Task: estimate the r2SCAN result for interstitial Au in Al8SbAs7 in F-43m (an ordered alloy) (remark: this charge state isn't settled).
Answer: Q_Bader(Au), q = +1 -0.94 e and Q_Bader(Au), q = -1 -1.29 e